Calculated properties

| Formula | System | Functional | Remark | Result |
|---|---|---|---|---|
| amorphous Ga₂O₃ | hydroxyl's O at interstitial H (charge -1; with two electrons trapped on metals) | HSE06 ΔSCF on r2SCAN geometries | a learned potential made the glass; some sites may ionize in a larger cell; most sites include a lasting rearrangement of the glass | 1-sigma scatter of the oxygen 1s core-electron binding energy shift (ΔCEBE) across 34 sites 0.55 eV |
| amorphous In-Ga-Zn oxide (In:Ga:Zn = 1:3:2) | hydroxyl's O at interstitial H (charge +1) | HSE06 ΔSCF on r2SCAN geometries | a learned potential made the glass; some sites include a lasting rearrangement of the glass | 1-sigma scatter of the oxygen 1s core-electron binding energy shift (ΔCEBE) across 35 sites 0.45 eV |